Simulation summary

formula & space group & case & functional & N(E) within ~0.4 eV of E$_{F}$ [states/eV per atom] \\
\hline
AlPtRuMo$_{5}$ & Pmm2, no. 25 & neutral H interstitial (H$_{i}$), 32 atoms/cell & HSE06 & 0.455 \\
Al$_{2}$YLa & Fm-3m, no. 225 & - & PBEsol & 0.458 \\
Hf2CSb & P63/mmc & neutral Hf-on-Sb antisite, 32-atom cell & rev-vdW-DF2 & 0.534 \\
Ga$_{6}$Sr & P4/nbm, no. 125 & - & HISS & 0.186 \\